First-principles data

When In(101) deposited on Sr-ended SrSnO3(010) is calculated with r2SCAN+rVV10 with HSE06 band edges, the electron barrier is 0.21 eV.